Calculated properties

Formula & Space group & System & Theory & Computed VBM–CBM gap [eV] \\
\hline
MoTa$_3$ & Cmcm & cell parameters taken from V$_3$Mo & hybrid DFT (HSE06) & 0.00 \\
Sc2B2O4SeS & Cm & on the lattice of Y2B2O4SeS & hybrid DFT (HSE06) & 3.04 \\
PdRuSc$_2$ & P4/mmm & - & hybrid DFT (HSE06) & 0.00 \\
Mn$_4$FeGe$_3$ & P4/mmm & - & HSEsol & 0.00 \\
PdBaO$_3$ & P6$_3$mc & - & DSH & 4.78 \\
Nb3W2 & I4/mmm & - & r2SCAN-L & 0.00 \\
La$_4$Ca$_2$Ge$_2$ON & I4/mmm & - & TPSS & 0.00 \\
Rb3NbSeTe3 & R3m & +2.4% biaxial strain in the (0001) plane & B1WC & 2.13 \\
IrYP$_2$ & I$\bar{4}$m2 & cell parameters taken from YNiP$_2$ & hybrid DFT (HSE06) & 0.00 \\
Al$_2$Cu$_3$Ag & Cmmm & - & DFT-PBEsol & 0.00 \\
Ca4Pd4ZnAg & C2/m & - & MS0 & 0.00 \\
MgZn3S3Te & Amm2 & - & hybrid DFT (HSE06) & 2.13 \\